PBEsol predicts that ordered Ge₁.₅Sn₁.₅N₄ [No. 5] has a CBM effective mass of 0.12 m₀.
LDA gives NaO₂Ti [No. 166] an average volume per atom of 12 Å³ per atom.
RPBE gives zinc germanium nitride [No. 160] a frequency of the lowest Γ-point optical mode (negative values denote imaginary frequencies) of 118.7 cm⁻¹.
PBEsol predicts that Ge₂Ni₃Pt₃Si [No. 6] ((001) in-plane biaxial strain of -4.5%) has a length of lattice vector a of 5.959 Å, a b-axis lattice constant of 3.317 Å, a unit-cell parameter c of 6.527 Å, a calculated density of 13.43 g/cm3, a mean distance to the closest neighbouring atom of 2.324 Å and a shortest Ge–neighbor distance in the first coordination shell of 2.264 Å.
vdW-DF-cx gives Cu₃MgO₄ [No. 215] (P = 16 GPa) (remark: doubtful) an average volume per atom of 10 Å³ per atom.
LDA gives ordered ZnSe₀.₅Te₀.₅ [No. 156] a bulk modulus B of 61 GPa.
GFN1-xTB (tight binding) predicts that indium nitride [No. 187] has an E − EWZ of 388.9 meV atom⁻¹.
PET-OMat-S (machine-learned potential) gives HgSeTeZn [No. 160] (remark: without LO-TO splitting) a maximum zone-center phonon frequency (no LO-TO splitting) of 162 cm⁻¹.
PET-MAD-S 1.6 (machine-learned potential) gives N₅Sc₃Y₂ [No. 139] an enthalpy of formation of -2.1 eV/atom.
HSE06@PBE predicts that GeHfO₈SiZr [No. 119] (uniaxial strain ∥ [110]: +1.5%) has a theoretical VBM–CBM gap of 6.6 eV.
PET-OMat-S (machine-learned potential) predicts that VW4Si10 [I4/mmm] (at 4 GPa) has an average volume per atom of 13 Å³ per atom.
PBE predicts that Ba₂Hf₃O₉Sr [No. 65] has an enthalpy of formation of -3.4 eV/atom.